Within DFT (PBE), rhombohedral ordered Sn0.5Ge0.5Se (R-3m) (+1.5% biaxial strain in the (11-20) plane) is found to have an out-of-plane strain normal to (11-20) of -0.920 %.

tetragonal AuInSi (I4mm) was studied in PW91, where its volume equals 20.6 Å³/atom.

monoclinic ordered Mg0.5Zn0.5O (Pm) (-1.5% biaxial strain in the (001) plane) was studied in MACE-MPA-0+D3(BJ) (machine-learned potential), where its volume equals 11.8 Å³/atom.

trigonal ordered In0.5Ga0.5P (P3m1) was studied in MS2 (remark: doubtful: it includes the strain energy of another functional's geometry), where its ΔE_f equals -0.27 eV atom⁻¹.